DFT results

Task: estimate the MACE-MPA-0 (machine-learned potential) result for gamma-TiAl (P4/mmm).
Answer: mixing enthalpy (reference states: Al and Ti, both in space group Fm-3m) -442.1 meV/atom

Q: What does EAM (force field) give for L12 Ti3Al (Pm-3m)?
A: The mixing enthalpy (reference states: Al and Ti, both in space group Fm-3m) is -296.1 meV/atom.